BEEF-vdW predicts that a (101) slab of Pd4IrMg5 [P4/mmm] (9.3 Å film) (remark: doubtful: it includes the strain energy of another functional's geometry) has a surface energy of 1.61 J/m2. HSE06 gives the (010) surface of MoCoGe4 [Pmc21] (16.1 Å film) (remark: doubtful: it includes the strain energy of another functional's geometry) a surface energy of 2.04 J/m2. PBEsol+D3 gives a (001) slab of NaCl-type NdP (5.8 Å film) (remark: doubtful: it includes the strain energy of another functional's geometry) a surface energy of 1.35 J/m2. HSE06 predicts that a (010) slab of Ru2Zr3Si4 [C2/m] (6.0 Å film) (remark: doubtful: it includes the strain energy of another functional's geometry) has a surface energy of 2.22 J/m2. PBEsol predicts that a (110) slab of Ru2MoNb3 [P4/mmm] (6.7 Å film) has a surface energy of 2.63 J/m2. r²SCAN predicts that a (110) slab of Zn4AuCa5 [P4/mmm] (7.6 Å film) has a surface energy of 0.74 J/m2. PBEsol predicts that a (110) slab of Ta2Ti4C5 [C2/m] (13.3 Å film) has a surface energy of 3.23 J/m2. HSE06 predicts that a (110) slab of CuFeHf2 [P4/mmm] (6.6 Å film) (remark: doubtful: it includes the strain energy of another functional's geometry) has a surface energy of 1.89 J/m2. LDA gives the (101) surface of YSeF [P4/nmm] (10.1 Å film) (remark: doubtful: it includes the strain energy of another functional's geometry) a surface energy of 1.08 J/m2. HSE06 gives a (110) slab of OsSi2 [Cmce] (9.5 Å film) (remark: doubtful: it includes the strain energy of another functional's geometry) a surface energy of 1.82 J/m2. MS0 gives the (10-10) surface of Y3MnAl3Ge2 [P-62m] (6.0 Å film) (remark: not the ground state; doubtful: it includes the strain energy of another functional's geometry) a surface energy of 1.29 J/m2. r²SCAN+rVV10 gives the (110) surface of Ti2TaFe [P4/mmm] (8.4 Å film) a surface energy of 2.62 J/m2.